Calculated properties

r²SCAN+rVV10 gives trigonal CsRbTeSe in #156 an energy of formation of -1.07 eV per atom.
r²SCAN+rVV10 predicts that orthorhombic CsHBrCl in #46 has a bulk modulus of 14 GPa.